Calculations on K2RhCl6 (Fm-3m) with r2SCAN+rVV10 yield a site moments (Rh) of 0.54 μB and a site moments (Cl) of 0.05 μB.